{"compound": "fluorite calcium fluoride", "system": "under 20 GPa pressure", "observed": "CaF2 (fluorite, Fm-3m) at ambient pressure: a = 5.462 Å, density = 3.186 g/cm³ (from X-ray cell)", "method": "PBEsol", "lattice parameter along the a axis [angstrom]": 5.147, "density [g/cm³]": 3.804, "mean nearest-neighbour (NN) spacing [angstrom]": 2.229, "minimum distance from Ca to its nearest neighbors [angstrom]": 2.229, "first-shell Ca bond distance (max.) [angstrom]": 2.229, "relative volume change [%]": -14.69}